formula & space group & system & functional & remark & result \\
\hline
AuSn & P63/mmc & NiAs-type structure, in shear on (0001) along [2-1-10], other stresses relaxed & r2SCAN & not checked against measurements; approximate; only a few wavevectors were tested & σ_true at first loss of stability (elastic instability) 3.34 GPa; engineering shear strain at the onset of instability 15.0 % \\
PtAl2 & Fm-3m & fluorite structure, under hydrostatic tensile loading & r2SCAN & not checked against measurements; approximate; only a few wavevectors were tested & ideal strength (true stress, limited by phonon instability) 21.3 GPa; mean linear engineering strain at the first instability 10.3 % \\
Ni & Fm-3m & under (110)[001] shear, all other stress components relaxed & PBEsol & not checked against measurements; approximate; only a few wavevectors were tested & σ_true at first loss of stability (elastic instability) 22.7 GPa; engineering shear strain at the onset of instability 17.1 % \\
ScN & Fm-3m & tensile loading in the [111] direction, uniaxial stress state & r2SCAN & not checked against measurements; approximate; only a few wavevectors were tested & ideal strength (true stress, limited by phonon instability) 32.6 GPa; engineering strain at which the crystal first becomes unstable in tension 7.9 % \\
MoP & P-6m2 & WC-type, uniaxial tension along [0001], other stress components relaxed & r2SCAN & not checked against measurements; approximate; only a few wavevectors were tested & ideal strength (true stress, limited by phonon instability) 37.1 GPa; engineering strain at which the crystal first becomes unstable in tension 15.3 % \\